Calculated properties

compound, space group, functional, D_calc [g cm⁻³], decomposition energy ΔE_d (compound minus competing phases) [meV/atom], atomization energy per atom [eV atom⁻¹]
monoclinic O8 Sn3 Zn2, C2/m, r2SCAN, 6.36, 84, 4.44